Simulation summary

With r2SCAN+rVV10, we obtain for the reaction Si-H* + Sn(iPr)(NMe2)3 → Si-Sn(iPr)(NMe2)2* + HNMe2 (ligand exchange on a hydrogen-ended surface) on Si(100)-2×1 fully terminated by H–Si–Si–H dimers (computational cell spanning 1.18 nm^2) (remark: not checked against measurements) a reactant adsorption energy (negative if bound) of -0.67 eV, an E_rxn (non-interacting reactants to non-interacting products) of -0.88 eV, a ΔE_rxn (separated reactants → separated products, best site found) of -1.12 eV and a ΔE (separated reactants → adsorbed products, before desorption) of -0.62 eV.

Calculations on the reaction La-O-H* + LaCp3 → La-O-La(C5H5)2* + CpH (next cycle's ligand exchange; following O-H* + LaCp3 → O-La(C5H5)2* + CpH and then O-La(C5H5)2* + H2O → O-La(C5H5)(OH)* + CpH and then O-La(C5H5)(OH)* + H2O → O-La(OH)2* + CpH; the grafted La is bonded to two O and two OH of the surface) on α-cristobalite SiO2(101) with a single-silanol density of 4.9 nm⁻² (computational cell spanning 1.63 nm^2) with HSE06-D3(BJ)//r2SCAN+rVV10 (remark: not checked against measurements; the reference surface relaxed to a lower form; the starting fragment isn't quite the equation's) yield a reactant adsorption energy (negative if bound) of -1.71 eV, an E_rxn (non-interacting reactants to non-interacting products) of -0.90 eV, a ΔE (separated reactants → adsorbed products, before desorption) of -1.39 eV and a gaseous product desorption energy of 0.48 eV.

Calculations on the etch step (*Ge)2(*GeH)Ge(OH) + H2O(g) → (*Ge)2Ge(OH)2 + *GeH2 (H2O breaking the Ge-Ge dimer bond) on (100)-oriented germanium (2×1 surface, 1 OH + 1 H on each dimer, all OH on one side of the dimer row) (Ge site (starting bonds O 1.80, Ge 2.44, Ge 2.45, Ge 2.51 Å) whose 2.51 Å bond is broken, cell area 1.28 nm²) with HSE06-D3(BJ)//r2SCAN+rVV10 with a ωB97M-V cluster correction (remark: not checked against measurements) yield a reactant adsorption energy (negative if bound) of -0.62 eV and a relative energy of the product (separated reactants = 0) of -0.20 eV.